Simulation summary

## Al_ad on Al/Sc-terminated L1_2-Al3Sc(111), non-reconstructed surface
GGA-PBEsol results
remark: not checked against measurements
effective formation energy (against the bulk, stoichiometric crystal at 300 °C): 0.46 eV

## the Al adatom on Al/Ti-terminated D022 Al3Ti(112), ideal cut
RPBE results
remark: not checked against measurements; uses lower magnetic states in which it wasn't relaxed; this ideal face wouldn't be stable in equilibrium
effective formation energy (against the bulk, stoichiometric crystal at 300 °C): 0.48 eV

## the Sc vacancy on Al/Sc-terminated C15 Al2Sc(110), ideal cut, lowest-energy termination
RPBE results
remark: not checked against measurements; this ideal face wouldn't be stable in equilibrium
effective formation energy (against the bulk, stoichiometric crystal at 300 °C): 0.41 eV

## Al adatom on the Al-terminated (110) surface of C2/m CuAl, ideally cleaved surface, lowest-energy termination, cell angle β = 125°
GGA-PBEsol results
remark: not checked against measurements; this ideal face wouldn't be stable in equilibrium
effective formation energy (against the bulk, stoichiometric crystal at 300 °C): -0.13 eV

## NiAl (nickel monoaluminide) (space group Pm-3m), nickel vacancy
r²SCAN results
remark: this method missed its lab check on diffusion in compounds
effective formation energy (stoichiometric crystal at 300 °C): 0.68 eV

## the Ru adatom on Ru/Si-terminated CsCl-type RuSi(211), ideal cut
GGA-PBEsol results
remark: not checked against measurements; its lowest form is Ru on Si's site plus Si adatom; uses lower magnetic states in which it wasn't relaxed; this ideal face wouldn't be stable in equilibrium
effective formation energy (against the bulk, stoichiometric crystal at 300 °C): 1.95 eV

## the Zr adatom on Al-terminated L12 Al3Zr(110), ideal cut, lowest-energy termination
RPBE results
remark: not checked against measurements
effective formation energy (against the bulk, stoichiometric crystal at 300 °C): 0.84 eV

## V_Al on the Al-terminated (100) surface of CsCl-type RuAl, bulk-truncated surface, most stable termination
RPBE results
remark: not checked against measurements; uses lower magnetic states in which it wasn't relaxed
effective formation energy (against the bulk, stoichiometric crystal at 300 °C): 1.15 eV